Calculated properties

At the PBEsol level, SrAg2GaSn (Imm2) shows a ΔE_f of -0.36 eV/atom. According to HSE06, the (11-20) surface of CsRbZn2P2 (P-3m1) (10.2 Å film) has an electron affinity of 1.87 eV. At the PBEsol level, NaLiZnO₂ (P3m1) shows a cell volume per atom of 10.8 Å³ per atom. At the r²SCAN level, Cl substituting for O (next to 2 Sc) in La3ScO6 (Amm2) (1 in 18) shows a net spin magnetic moment per cell of 1 μ_B and a largest local magnetic moment (spin contribution) of 0.115 μ_B. At the rVV10 level, Co substituting for Ge in thortveitite-type In2Ge2O7 (C2/m) (1 in 8) shows a net spin magnetic moment per cell of 5.001 μ_B and a largest local magnetic moment (spin contribution) of 3.027 μ_B. At the PET-OMat-S (machine-learned potential) level, V₇W₆ (R3̄m) shows a lowest zone-center optical phonon frequency (negative if imaginary) of 75.46 cm-1. According to HSE06, KZn₄P₃(112̄0) (R3̄m) (4.0-Å-thick slab) has a calculated lowest direct band-gap energy E_dir of 2.377 eV. According to PET-OMat-S (machine-learned potential), CePd₂Al₈ (C2/m) has a ΔE_f of -0.54 eV/atom. At the r2SCAN+SOC level, a neutral vacancy on the Pt sublattice in SrScPt₂In (I4̄m2) (25-atom simulation cell) shows a DOS within ~0.4 eV of E_F of 0.621 states/eV per atom. At the BEEF-vdW level, a neutral Si-on-Ga antisite (4-fold site) in La2Pd4Ga3Si (C222) (30-atom cell) shows a DOS within ~0.4 eV of E_F of 0.599 states/eV per atom. According to HSE06, a (101)-oriented slab of Zr₂Ge (approx. thickness 10 Å, Al instead of the outermost Ge) has an E_vac − E_F of 3.53 eV. At the HSE06 level, a neutral In-on-Pd antisite (site 2 of 5) in Pd14InSb (P4/mmm) (32-atom cell) shows a DOS within ~0.4 eV of E_F of 0.581 states/eV per atom. According to r²SCAN, a Li dopant on a Pd site (next to 3 In and 9 Pd) in Pd₂CuIn (P3m1) (x_Li = 12.5%) has a DOS within ~0.4 eV of E_F of 0.450 states/eV per atom. According to PBEsol, a neutral vacancy on the Se sublattice (6-fold site) in a sheet of In₃Se₄ (28-atom simulation cell, In-rich chemical potentials) has a defect formation energy of 1.11 eV. According to LDA, KHg₂AlS₄(0 0 1) (I222) (12.7-Å-thick slab) has a calculated bandgap energy of 1.78 eV. According to PBEsol, a neutral Pt-on-Ag antisite in MgPtPdAg (Pmmm) (32-atom simulation cell) has a DOS within ~0.4 eV of E_F of 0.540 states/eV per atom. At the r²SCAN level, a Ru dopant on a Ti site in γ-titanium aluminide (x_Ru = 12.5%) shows a lattice constant a of 2.793 angstrom, a c-axis length of 4.020 angstrom, a doped-site bond distance d_avg, averaged over the 12 nearest neighbours of 2.792 angstrom and a volume change per atom of -2.310 %. According to PBEsol, Sc₆SeS₅(0 1 0) (C2/m) (11.0-Å-thick slab) has a specific surface energy of 1.17 J/m2. According to r2SCAN+rVV10, a nanosheet of TlHCl₂ (P2₁/m) (1 monolayer) has an IP of 7.08 eV. At the PBEsol level, a Cr dopant on a Mo site (site 2 of 4) in VMo₇ (P4/mmm) (1-in-28 replacement) shows a DOS within ~0.4 eV of E_F of 0.581 states/eV per atom. According to rVV10, an I dopant on a Te site (next to 1 Pd, 2 Pt and 1 Se) in PtPdTe₂Se₂ (Pc) (1-in-8 replacement) (remark: doubtful: it includes the strain energy of another functional's geometry) has a substitution energy of 0.13 eV. According to r²SCAN, a neutral vacancy on the In sublattice (site 1 of 2) in Cu₂In₂SiS₆ (Cc) (44-atom simulation cell) (remark: doubtful: the moment doesn't fit the electron count, so bands are partly filled on this k-mesh) has a net spin magnetic moment per cell of 0.880 μ_B and a largest local magnetic moment (spin contribution) of 0.218 μ_B. At the r²SCAN level, a neutral Zn-on-Zr antisite in ScZrZn₂ (P4/mmm) (32 atoms per supercell, pure elements as reference) shows a defect formation energy of 0.66 eV. At the HSEsol level, the (110) surface of Ca5Mg4Y (P4/mmm) (8.2 Å film) shows an E_vac − E_F of 3.06 eV.